Simulation summary

FeSi-type rhenium monosilicide by r²SCAN → bulk elastic modulus 266 GPa
rhombohedral GeSbTe₃ [R3̄, No. 148] by r2SCAN+rVV10 → bulk elastic modulus 25 GPa
triclinic GdAg₁₂Cd₅GaSn₅Te₁₂Se₁₂ [P1, No. 1] by r2SCAN+rVV10 → density 6.00 g cm⁻³, energy above the convex hull of competing phases 78 meV/atom, cohesion energy 3.10 eV/atom
rhombohedral MgMo₆Cl₁₄ [R3̄, No. 148] by r2SCAN+rVV10 → net magnetic moment μ 0.00 Bohr magnetons per atom
orthorhombic PdGeS [Pca2₁, No. 29] by r²SCAN → average volume per atom 17.3 Å³/atom
monoclinic MgZnBe₂Te₄ [P2₁, No. 4] by HSE06 → calculated direct band gap 2.80 eV
orthorhombic Ca₃Lu₂Ge₅ [Pbcm, No. 57] by r²SCAN → average volume per atom 23.0 Å³/atom
tetragonal CaSnSe₂ [I4₁/amd, No. 141] by the study of doping limits (r2SCAN+rVV10, against HSE06's band edges) → lowest Fermi level attainable by p-type doping, referenced to the VBM -1.12 eV, upper limit of the Fermi level under n-type doping, measured down from the CBM 0.46 eV